Simulation summary

crystal  system  theory  remark  mean length of the stretching bonds [Å]
(101) surface of α-cristobalite SiO2 with 4.9 Q³ silanols/nm²  band of the Hf-O stretch of O bonded to Hf and Si (mixed with the Si-O stretch of O bonded to Hf and Si; one mode per cell) at the reacting site after the step Hf-O-H* + SiH3(NiPr2) → Hf-O-SiH3* + HNiPr2 (earlier: HfCl4 binds at O-H and loses Cl as HCl, then H2O replaces the grafted group's Cl with OH, releasing HCl (three times)), 1.6 nm² cell  PBEsol  the product may have lower forms  1.927